Computed values

InGaAs2(001) [zincblende (100)] on a monoclinic Al2O3(100) substrate by r2SCAN+rVV10 with HSE06 band edges → valence band lineup (InGaAs2 measured from Al2O3) 4.06 eV, conduction band lineup (InGaAs2 measured from Al2O3) -2.02 eV